DFT (LDA) predicts that FePtNi6 (P4/mmm, No. 123) has a density of states within about 0.4 eV of the Fermi level of 1.243 states/eV per atom, a spin polarisation near the Fermi level of -43.93 % and a largest spin moment on one atom of 2.787 μB.

DFT (r2SCAN) predicts that LaRu3B2 (P6/mmm, No. 191) has a density of states within about 0.4 eV of the Fermi level of 0.710 states/eV per atom, a shear modulus (Hill average) of 102.1 GPa, a Young's modulus (Hill average) of 265.5 GPa, an elastic constant C11 of 368.0 GPa, an elastic constant C12 of 171.7 GPa and an elastic constant C13 of 138.6 GPa.